Simulation summary

Fe6PtNi [No. 123], (001)-plane biaxial strain: +1% by EAM (force field) (remark: doubtful: it relaxed to a cell whose proportions differ from the given one's by over 8%) => volume 12 Å³/atom
GaAlSbBi [No. 156] by DFT (PBE) => formation energy 0.0 eV/atom
Hg3V5O14 [No. 157] by PBE+U => lattice constant a 8.809 Å, lattice constant c 5.099 Å
Sc4AgPb [No. 187] by SevenNet-0 (machine-learned potential) => volume 23 Å³/atom
YAlPAs [No. 160] by DFT-LDA => volume 25 Å³/atom
SrZrSb2 [No. 166] by DFT (PBEsol) => density of states within about 0.2 eV of the Fermi level 0.245 states/eV per atom, mean Fermi velocity 6.015 10⁵ m/s
InGa4Sb5 [R3m], +1% biaxial strain in the (0001) plane by PET-OMat-S (machine-learned potential) => energy relative to the unstrained cell 1.711 meV/atom, mean in-plane stress, positive in tension 0.856 GPa
ordered ZrBr2.5Cl1.5 [No. 1], (010)-plane biaxial strain: +1.2% by PBE+D3(BJ) => longest distance from Cl to its first shell of neighbours 2.682 Å, strain normal to the (010) plane -0.455 %
zinc-blende InAs [F-43m] by HSE06 hybrid DFT => calculated band gap 0.4 eV [expt.: band gap = 0.36 eV (cubic, 300 K)]
BiSbTe3, 2D form, isotropic in-plane strain of +0.75% by WC => hole mass (harmonic mean over directions) 0.598 m_e
titanium trifluoride, 2D form, isotropic in-plane strain of -1% by DFT (PBEsol) (remark: doubtful: a reported test of magnetic order or of stability may not show what is said of it) => magnetic moment 0.2 μB/atom
Co4Ni3Cu [No. 47], uniaxial [010] strain of +1.5% by DFT-LDA => volume 10 Å³/atom